(110) monoclinic Zn2Cs2STe2 surface (C2/m), 8.2 Å film
functional: r2SCAN+D4
γ_surf: 0.25 J/m²

beta1-ThK2F6, neutral missing F atom (v_F) (10-fold site), 27-atom cell
functional: DFT-r2SCAN
average outward movement of the atoms coordinating the defect site: -0.029 Å
maximum atomic displacement in the host lattice: 0.071 Å

Hf4S3Se4Te (Pm), neutral S vacancy (site 2 of 3), 24-atom cell, from the pure elements
functional: r2SCAN+D3(BJ)
formation enthalpy: 4.71 eV

(110) tetragonal Co4WTi5 surface (P4/mmm), 4.3 Å film
functional: DFT-r2SCAN
mean nearest-neighbor separation: 2.376 Å
separation of the film's two opposite outermost atomic planes: 2.411 Å
minimum distance between any two atoms: 2.345 Å

CaY3, (0001) film, about 11 Å thick ({0001} on the underlying hexagonal axes)
functional: DFT-PBEsol
lattice parameter along the a axis: 7.266 Å
mean nearest-neighbor separation: 3.476 Å
vertical distance between the top and bottom atoms: 8.800 Å

(001) orthorhombic NiTiP surface (Pnma), 6.9 Å film
functional: WC
density of states N(E) averaged over approximately EF ± 0.2 eV: 0.776 states/eV per atom
spin polarization near the Fermi level: 11.35 %
maximum site-projected spin moment: 0.741 μ_B

hexagonal AlCrHfC (P-6m2)
functional: DFT-HSE06
density of states N(E) averaged over approximately EF ± 0.4 eV: 0.261 states/eV per atom
spin polarization near the Fermi level: 1.41 %
maximum site-projected spin moment: 2.321 μ_B

Y3Mn3S8 (R-3m)
functional: DFT-HSE06
remark: not the ground state
density of states N(E) averaged over approximately EF ± 0.4 eV: 0.134 states/eV per atom
spin polarization near the Fermi level: 100 %
maximum site-projected spin moment: 4.378 μ_B

4H-ZnS (P63mc), Ti on the Zn site (Ti_Zn) (site 2 of 2), 1 in 16
functional: DFT-HSE06
theoretical width of the largest electronic gap close to EF: 1.639 eV
theoretical HOMO-LUMO energy gap ΔEHL: 1.466 eV
net spin magnetization integrated over the cell: 2 μ_B
maximum site-projected spin moment: 1.574 μ_B
observed: undoped ZnS (4H, P63mc): band gap 3.85 eV

KPbBi (P63mc)
functional: SevenNet-l3i5 (machine-learned potential)
volume per atom: 44.4 Å^3/atom

(100) tetragonal Ga5MoSc2 surface (I4mm), 6.1 Å film
functional: DFT-HSE06
vacuum work function: 4.33 eV

black P (Cmce), substitutional N (N_P), 1 in 24
functional: DFT-r2SCAN
remark: doubtful: it includes the strain energy of another functional's geometry
energy of substitution: 0.77 eV

monoclinic GaScY2N4 (C2/m)
functional: DFT-PBEsol
remark: without LO-TO splitting
maximum zone-center phonon frequency (no LO-TO splitting): 597 cm⁻¹

GeSSe (Pccm)
functional: PET-MAD-S 1.6+D3(BJ) (machine-learned potential)
remark: doubtful: it relaxed to a cell whose proportions differ from the given one's by over 8%
formation energy from the elements: -0.34 eV/atom

(010) monoclinic VNbSb4 surface (Cm), 3.6 Å film
functional: PBEsol+DMFT
largest screened d-shell local moment in the paramagnetic phase: 2.026 μ_B
largest instantaneous d-shell magnetic moment: 2.655 μ_B

tetragonal ZnMg6O7 (I4/mmm)
functional: DFT-PBEsol
single-crystal elastic constant C13: 101.0 GPa
single-crystal elastic constant C33: 293.2 GPa
single-crystal elastic constant C44: 134.3 GPa
Poisson's ratio from the Hill-averaged bulk and shear moduli: 0.212

rhombohedral CuAg3Co3 (R3m)
functional: PET-OMat-S (machine-learned potential)
volume per atom: 14.1 Å^3/atom

tetragonal Al2CdTe4 (P-42m), Ge on the Al site (Ge_Al), 1 in 8
functional: rev-vdW-DF2
remark: doubtful
net spin magnetization integrated over the cell: 0.192 μ_B
maximum site-projected spin moment: 0.023 μ_B

Hg2ZnS3 (Cmc21)
functional: DFT-PBEsol
volume per atom: 23.2 Å^3/atom

trigonal VNb3TaN5 (P3m1), neutral missing Nb atom (Va_Nb) (site 1 of 3), 40-atom cell, from the pure elements
functional: DFT-PBEsol
formation enthalpy: 3.93 eV

L12 Ir3Ta, Rh on the Ir site (Rh_Ir), 1 in 24
functional: SevenNet-0 (machine-learned potential)
energy of substitution: -0.01 eV

InGaAl3As5 (Cm)
functional: PET-OMAD-S (machine-learned potential)
remark: without LO-TO splitting
maximum zone-center phonon frequency (no LO-TO splitting): 353 cm⁻¹

(100) tetragonal NiCo2W surface (I-4m2), 3.5 Å film
functional: PBEsol+SOC
net magnetization: 0.70 μB per atom

Ni3Sn-type InNi3, Fe on the Ni site (Fe_Ni), 1 in 18
functional: SOGGA
density of states N(E) averaged over approximately EF ± 0.4 eV: 1.077 states/eV per atom
spin polarization near the Fermi level: -22.61 %
net spin magnetization integrated over the cell: 5.461 μ_B
maximum site-projected spin moment: 2.778 μ_B